Simulation summary

We ran rev-vdW-DF2 on the band of the scissor of NH2 bonded to Si (2 modes per cell) at the reacting site after the step N-H* + Si(nPr)Cl3 → N-Si(nPr)Cl2* + HCl on (0001)-oriented β-Si₃N₄ with 6.0 NH₂ and 6.0 NH surface species per nm² (lateral cell size 1.5 nm²) (remark: not checked against measurements; the product may have lower forms) and found that its infrared intensity I⊥ (per cell, field perpendicular to the surface plane) is 26 km/mol.

When the band of the bend of SiH bonded to three Si (mixed with the bend of SiH bonded to Ge and two Si; 4 modes per cell) at the reacting site after the step Cl* + H* → HCl(g) (at two bonded surface atoms (Si-Cl and Ge-H)) on otherwise H-covered Si(110) (1.3 nm² cell) is calculated with rev-vdW-DF2 (remark: not checked against measurements; the product may have lower forms), the infrared intensity I⊥ (per cell, field perpendicular to the surface plane) is 1.8 km/mol.

When the band of the antisymmetric Si-O stretch of OH bonded to Si (mixed with the bend of OH bonded to Si; motion of the slab's own bonds; one mode per cell) at the reacting site before the step O-H* + SiMe3Cl → O-SiMe3* + HCl on a-SiO₂ surface at a coverage of 4.1 OH/nm² (lateral cell size 1.5 nm²) is calculated with PBEsol (remark: not checked against measurements; one small patch, and a learned potential made the glass; rough, from few k-points), the sum of the two in-plane components of the infrared intensity per cell is 200 km/mol.